{"formula": "orthorhombic GaZr3N", "sg": "Cmcm", "xc": "optPBE-vdW", "DOS near E_F (about ±0.4 eV) [states/eV per atom]": 0.624}
{"formula": "Hf2Pt2Se7Te", "sg": "Pm", "xc": "r2SCAN+D3(BJ)", "DOS near E_F (about ±0.4 eV) [states/eV per atom]": 0.163}
{"formula": "tetragonal InZnY10", "sg": "I4/mmm", "xc": "r2SCAN+rVV10", "DOS near E_F (about ±0.4 eV) [states/eV per atom]": 1.327, "mixing enthalpy with respect to P4/mmm Y5Zn and P4/mmm Y5In [meV/atom]": 9.863}
{"formula": "monoclinic Al6WMoTi4", "sg": "C2/m", "case": "+1.6% uniaxial deformation along [010]", "xc": "optB88-vdW", "DOS near E_F (about ±0.4 eV) [states/eV per atom]": 0.611}